Within r2SCAN+rVV10, CuGa5Te8 (C2, no. 5) is found to have a bulk modulus of 38 GPa.
Within DFT (r2SCAN), Na2AgF4 (P21/c) is found to have a bulk modulus of 46 GPa.
Within DFT (r2SCAN), W8Cr (R-3, no. 148) is found to have a bulk modulus of 313 GPa.
clinobarylite (BaBe2Si2O7) was studied in DFT (r2SCAN), where its bulk modulus equals 93 GPa.
Within DFT (r2SCAN), Ba3Ga4O9 (P-1, no. 2) is found to have a bulk modulus of 77 GPa.
chalcopyrite BeSiAs2 (I-42d) was studied in r2SCAN+rVV10, where its bulk modulus equals 86 GPa.
Within r2SCAN+rVV10, BaZnOTe (P63mc) is found to have a bulk modulus of 51 GPa.
Ir2AsO6 (C2/m, no. 12) was studied in r2SCAN+rVV10, where its bulk modulus equals 193 GPa.
CaSO4 (calcium sulfate) (Cmcm, no. 63) was studied in DFT (r2SCAN), where its bulk modulus equals 47 GPa. Experimentally, it has a bulk modulus of 56.1 GPa (anhydrite, isotropic polycrystal average).
NiCoTe2 (P-3m1, no. 164) was studied in DFT (r2SCAN), where its bulk modulus equals 68 GPa.
LiSbTe2 (R-3m) was studied in r2SCAN+rVV10, where its bulk modulus equals 35 GPa.
Within r2SCAN+rVV10, RbTlO (C2/m, no. 12) is found to have a bulk modulus of 26 GPa.